Computed values

Q: What does LDA give for a sheet of BiAs3S6 (space group P21/m) (number of layers: 2)?
A: The IP is 5.1 eV.